DFT results

Task: estimate the r²SCAN result for LiAuBi2Se4 [P2/m, monoclinic].
Answer: mean distance between the gold site and the 6 closest atoms 2.864 Å

Q: What does r²SCAN give for Rb2AuTlF6 [Fm-3m, cubic] (on the lattice of Rb2AgTlF6) (remark: doubtful)?
A: The mean distance between the gold site and the 6 closest atoms is 2.318 Å.

Task: estimate the GGA-PBEsol result for BaAuAlH6 [F-43m] (remark: doubtful).
Answer: mean distance between the gold site and the 6 closest atoms 1.974 Å

Q: What does r²SCAN give for YAuSn2S4 [P2/m, monoclinic]?
A: The mean distance between the gold site and the 6 closest atoms is 2.818 Å.

Q: What does r²SCAN give for Au3I2ClBr6 [C2/m, monoclinic]?
A: The mean distance between the gold site and the 6 closest atoms is 2.933 Å.

Task: estimate the r²SCAN result for AuGaOS [P21/c].
Answer: mean distance between the gold site and the 6 closest atoms 2.772 Å

Task: estimate the GGA-PBEsol result for Ce2CuAuO2S2 [P2_1/m, monoclinic].
Answer: mean distance between the gold site and the 6 closest atoms 2.704 Å